{"compound": "ZrPtPd2", "space_group": "#123", "method": "DFT-r2SCAN", "formation energy per atom [eV per atom]": -0.95}
{"compound": "TeSe2", "space_group": "#5", "method": "r2SCAN+rVV10", "volume [Å³/atom]": 28.8}